Crystal; Space group; Theory; Remark; Highest Γ-point phonon frequency [cm-1]
InScS₂; R3̄m; r²SCAN; without LO-TO splitting; 314
BiTeO₄; C2/c; r²SCAN; "has imaginary modes; without LO-TO splitting"; 632
GdLiCl₄; I4₁/a; r²SCAN; without LO-TO splitting; 346
DyCuCd; P-62m; r²SCAN; without LO-TO splitting; 184
Fe₂MgCu₃O₈; R3̄m; r2SCAN+U; without LO-TO splitting; 662
CdBaS₂; Pnma; r2SCAN+rVV10; without LO-TO splitting; 317
K₂GeAs₂; Ibam; r2SCAN+rVV10; without LO-TO splitting; 275
In2SnSiP4; Fmm2; r²SCAN; without LO-TO splitting; 483
VYBa₂O₆; Fm3̄m; r²SCAN; without LO-TO splitting; 775
Cu₂MgNd₂; P4/mbm; r²SCAN; without LO-TO splitting; 195
DyCl₃; Cmcm; r2SCAN+rVV10; without LO-TO splitting; 283
Fe₂CrTi₃P₆O₂₄; P1; r2SCAN+U; without LO-TO splitting; 1223